DFT results

pristine W(110), reaction Hf(NMe2)4 → C8H23HfN4* + H* (by C-H scission; Hf(NMe2)4 = tetrakis(dimethylamido)hafnium) at a full inhibitor layer of butanal (bound by butanal → C4H7O* + ½ H2; 4.0 per nm²), less one molecule per cell,, 1.48 nm² cell, gas at 10 Pa by transition-state theory on rev-vdW-DF2//r²SCAN+rVV10 (remark: not checked against measurements; with estimated vibrations) => Arrhenius activation energy of the reaction from the adsorbed state (250 °C) 0.54 eV, log10 of the rate constant of the reaction from the adsorbed state in s⁻¹ (250 °C) 3.3, log10 of the reverse rate constant in s⁻¹ (250 °C) 4.9, log10 of the reaction probability per collision (250 °C) -7.9
amorphous InGaZnO4, Ga atom (bonded to 4 O; 3.41 Å from the defect) at an O vacancy holding two H (charge 0; as two H on metals; the missing O was bonded to 2 Ga and 1 Zn; nearest metals Ga at 1.7 Å, Ga at 1.9 Å, Zn at 2.0 Å, Zn at 3.8 Å and In at 3.9 Å) by LAK on r²SCAN geometries (remark: such values missed their lab check; a learned potential made the glass) => quadrupole coupling C_Q of ⁷¹Ga 12.3 MHz
α-quartz SiO2 (space group P3221), As on Si's site next to Ge on Si's site, charge -1, atom: O with 1 Ge at 1.72 Å and 1 As at 1.82 Å, 1.7 Å from the defect by r²SCAN => Bader charge of O (ground state) -1.21 e, change in the Bader charge of O (from the perfect crystal) 0.42 e
amorphous phase of In-Ga-Zn-O with 2:1:1 cation stoichiometry, In atom (bonded to 6 O at 2.10 to 2.45 Å), defect-free, quenched sample 6 by r²SCAN with semicore states (remark: such values missed their lab check, which had only other elements; a learned potential made the glass) => quadrupole coupling C_Q of ¹¹⁵In -199 MHz